Computed values

H interstitial defect in a low-density amorphous InGaZnO4 network (4.75 g cm⁻³), N = 168 atoms, sample 8 / HISS + transition-state theory with r2SCAN prefactors (remark: a learned potential made the glass; the activation energy is too high, to judge by measurements) / E_a from an Arrhenius fit of the defect diffusivity over 100–400 °C, charge state +1 1.88 eV / log₁₀(D₀ / cm² s⁻¹) for charge state +1, 100–400 °C -1.9
Si2H6 on mono-H-terminated Si(100)-(2×1), both dimer atoms carrying one H each, 0.85 intact molecules per nm² / r2SCAN+rVV10 / vacuum level shift ΔE_vac due to adsorption 0.02 eV
bare MgO(100), surface O atom (bonded to H and 5 Mg; donating an H bond to Cl; 0.1 Å above the adsorbate-free surface's top heavy atom) beside reacted HCl (split into Cl (on Mg) and H (on O)), coverage 0.71 per nm² / r2SCAN+rVV10 (remark: other products may be lower) / O-H bond distance 1.01 Å / smallest bonded O–Mg distance 2.09 Å / maximum bond distance r_max(O–Mg) 2.35 Å / H···Cl distance of the donated hydrogen bond 1.92 Å
a-HfO2 with a surface OH coverage of 6.7 per nm², H2O adsorbed on a full inhibitor layer of (dimethylamino)trimethylsilane (bound by SiMe3(NMe2) + H* → SiC3H9* + C2H7N; 2.5 per nm²), supercell area of 1.19 nm² / rev-vdW-DF2//r2SCAN+rVV10 (remark: r2SCAN+rVV10 missed its lab check on layers' densities and losses; one patch of a glass that a learned potential made) / molecular ΔE_ads (negative for binding) -0.85 eV